Simulation summary

According to DFT (LDA), polar orthorhombic (Pca21) ZrO2 with Zn on 3.12% of the cation sites and W on 3.12% of the cation sites (stress-free, one quasi-random Zr30ZnWO64 cell) (remark: not checked against measurements) has an a of 5.207 angstrom, a b of 5.007 angstrom and a unit-cell parameter c of 5.025 angstrom.